Simulation summary

r²SCAN run on Be2Gd2GeO7 [P-42_1m, No. 113] finished: mean phonon frequency (Gd) = 134 cm-1, mean phonon frequency (Be) = 681 cm-1, mean phonon frequency (Ge) = 313 cm-1, mean phonon frequency (O) = 471 cm-1
r²SCAN run on AuF5Mg [P-1, No. 2] finished: electronic permittivity = 2.48, ionic permittivity = 2.32, refractive index = 1.57, birefringence = 0.229, reflectance below the gap = 0.050, electronic polarisability = 7.53 Å³ per formula unit
r2SCAN + spin-orbit coupling run on TiGeO4 [I-4m2], electrons finished: highest power factor over relaxation time (300 K) = 12 ×10¹⁰ W/(m K² s), highest power factor over relaxation time (600 K) = 23 ×10¹⁰ W/(m K² s), highest power factor over relaxation time (900 K) = 33 ×10¹⁰ W/(m K² s)
r2SCAN + spin-orbit coupling run on Al4GaSb5 [Imm2, No. 44] (remark: The undoped crystal's own electrons and holes change the coefficient by 10 μV/K or more up to 10¹⁸ per cm³ at 900 K, and the second set's often at heavier doping and lower temperature too. Those values hang on the gap, and on giving electrons and holes the same relaxation time. r2SCAN usually makes a gap too narrow. HSE06 gives these bands a gap of 1.38 eV) finished: undoped carriers of each sign (600 K) = 1e+15 per cm³, undoped carriers of each sign (900 K) = 7.9e+16 per cm³
r²SCAN run on L12 MnNi3 finished: mean linear thermal expansion (1000 K) = 12.4 ppm/K, mean linear thermal expansion (1300 K) = 12.5 ppm/K
HSE06 + spin-orbit coupling run on Ga4O8Ti [C2/m, No. 12], p-type carriers (remark: The holes are so heavy that they may hop rather than move in bands, which the calculation assumes) finished: Seebeck coefficient at 900 K (doping 1e+18 per cm³) = 872 μV/K, Seebeck coefficient at 900 K (doping 1e+19 per cm³) = 674 μV/K, Seebeck coefficient at 900 K (doping 1e+20 per cm³) = 476 μV/K, Seebeck coefficient at 900 K (doping 1e+21 per cm³) = 281 μV/K
r²SCAN run on Ag3S4Sb [Pmn2_1, No. 31] finished: highest polar longitudinal frequency = 364 cm-1
r2SCAN+U run on CoFeCrO4 [Imma], at 600 K finished: lattice thermal conductivity = 12 W/(m K), isotopically pure lattice thermal conductivity = 12 W/(m K), lattice thermal conductivity in 100 nm grains = 7.5 W/(m K), lattice thermal diffusivity = 3.4 mm²/s, isochoric heat capacity = 3.68 MJ/(m³ K), heat capacity weighted anharmonic linewidth percent of frequency = 1.9